Simulation summary

## amorphous ternary oxide containing indium and zinc in a mole ratio of 1 to 5, Zn atom (bonded to 4 O; 2.03 Å from the defect) at an O vacancy (charge +2; the missing O was bonded to 2 In and 2 Zn; nearest metals Zn at 2.0 Å, In at 2.4 Å, Zn at 2.6 Å, In at 2.9 Å and Zn at 3.3 Å)
r²SCAN results
remark: not checked against measurements; a learned potential made the glass; without the cell's charged background, about 0.2 eV higher per unit of positive charge; with the core hole its sign may differ
initial-state chemical shift of the Zn 1s binding energy from its mean in the defect-free film: 0.19 eV
Zn 1s BE shift (initial state only, same atom, defective minus pristine): 0.34 eV

## HfZrO4 [Cmmm], Ag on Zr's site
DD-RSH-CAM results
nearest-neighbor Ag-O distance (charge state +1): 2.00 Å
Ag displacement from the ideal lattice site, charge state +1: 0.00 Å
nearest-neighbor Ag-O distance (charge state 0): 2.04 Å
Ag displacement from the ideal lattice site, charge state 0: 0.00 Å
nearest-neighbor Ag-O distance (charge state -2): 2.14 Å
Ag displacement from the ideal lattice site, charge state -2: 0.00 Å

## hydroxylated m-HfO2(-111) slab with 2.3 singly coordinated and 2.3 bridge-bonded OH groups per nm² of surface, C atom (bonded to 2 H, N and C; one of 2 alike) of intact adsorbed SiH3(NEt2), coverage 0.76 per nm²
PBEsol ΔSCF on r2SCAN+rVV10 geometries results
remark: its lab check passed, but had no case like this
E_B(C 1s) (adsorbate-free surface E_vac = 0, calibrated to one experimental line): 289.81 eV

## [NiF(H2O)5]²⁺ in aqueous solution, octahedral, doublet
ωB97M-V/SMD//B3LYP-D4 with no outer waters results
IAO charge on Ni: 1.65 e
partial charge of the coordinated fluorine atom in the intrinsic atomic orbital basis: -0.58 e
average IAO charge per water ligand: 0.19 e
q_IAO(most positive H): 0.463 e
spin population on Ni: 0.90